Simulation summary

According to r2SCAN meta-GGA, ZrFe4P2 (P4_2/mnm, #136) has a mass per unit volume of 6.96 g/cm^3, an E_hull (compound itself excluded from the hull) of -23 meV per atom, a cohesive energy of the solid of 5.06 eV atom⁻¹ and a density of states at the Fermi level of 0.54 per eV per atom.

According to r2SCAN meta-GGA, NaCaAu (F-43m, #216) has a mass per unit volume of 5.01 g/cm^3, a cohesive energy of the solid of 2.63 eV atom⁻¹ and a density of states at the Fermi level of 0.361 per eV per atom.

According to r2SCAN meta-GGA, RaIn2Te4 (Cccm, #66) has a mass per unit volume of 5.64 g/cm^3 and a cohesive energy of the solid of 3.16 eV atom⁻¹.

At the r²SCAN+U level, TaMoO4 (I4_1md, #109) shows a mass per unit volume of 7.85 g/cm^3.

According to DFT (PBE), Zr3Os5Al (R-3m, #166) has a mass per unit volume of 13.66 g/cm^3, an E_hull (compound itself excluded from the hull) of 38 meV per atom, a cohesive energy of the solid of 7.55 eV atom⁻¹ and a density of states at the Fermi level of 1.09 per eV per atom.

According to r²SCAN+U, NiPd2F6 (P4_2/mnm, #136) has a mass per unit volume of 5.45 g/cm^3 and an E_hull (compound itself excluded from the hull) of 16 meV per atom.

According to DFT (PBE), Fe2TiAl (Fm-3m) has a mass per unit volume of 6.26 g/cm^3, an E_hull (compound itself excluded from the hull) of -80 meV per atom, a cohesive energy of the solid of 5.09 eV atom⁻¹ and a density of states at the Fermi level of 0.89 per eV per atom.

At the r²SCAN+rVV10 level, Hf3Se2S4 (C2/m, #12) shows a mass per unit volume of 6.48 g/cm^3, an E_hull (compound itself excluded from the hull) of 1 meV per atom and a cohesive energy of the solid of 5.91 eV atom⁻¹.

Experiment gives KCaF3 (Pnma) a density of 2.67 g/cm³ (single crystal, laser host, lightly Yb-doped). At the r2SCAN meta-GGA level, orthorhombic KCaF3 (Pnma, #62) shows a mass per unit volume of 2.73 g/cm^3, an E_hull (compound itself excluded from the hull) of 1 meV per atom and a cohesive energy of the solid of 4.83 eV atom⁻¹.

When NaSr4B3N6 (Im-3m) is measured, the density is 3.754 g/cm³ (cubic, calculated from X-ray cell). At the r2SCAN meta-GGA level, NaSr4B3N6 (Im-3m, #229) shows a mass per unit volume of 3.80 g/cm^3, an E_hull (compound itself excluded from the hull) of -66 meV per atom and a cohesive energy of the solid of 5.22 eV atom⁻¹.

At the DFT (PBE) level, CsH3IF3 (R3, #146) shows a mass per unit volume of 2.53 g/cm^3, an E_hull (compound itself excluded from the hull) of 14 meV per atom and a cohesive energy of the solid of 3.12 eV atom⁻¹.

At the r2SCAN meta-GGA level, K4CaMo2S6 (C2, #5) shows a mass per unit volume of 2.75 g/cm^3 and a cohesive energy of the solid of 3.97 eV atom⁻¹.

According to r²SCAN+rVV10, Ba3Sn2O5(OH)4 (C2/m, #12) has a mass per unit volume of 6.19 g/cm^3, an E_hull (compound itself excluded from the hull) of 36 meV per atom and a cohesive energy of the solid of 4.82 eV atom⁻¹.

At the r2SCAN meta-GGA level, calcite-type AlBO3 shows a mass per unit volume of 3.60 g/cm^3, an E_hull (compound itself excluded from the hull) of 1 meV per atom and a cohesive energy of the solid of 6.62 eV atom⁻¹.

According to r²SCAN+U, AgMnF3 (Imma, #74) has a mass per unit volume of 5.39 g/cm^3 and an E_hull (compound itself excluded from the hull) of 22 meV per atom.

At the r2SCAN meta-GGA level, Tl2Ca8O9 (R-3m, #166) shows a mass per unit volume of 5.00 g/cm^3, an E_hull (compound itself excluded from the hull) of 2 meV per atom and a cohesive energy of the solid of 5.26 eV atom⁻¹.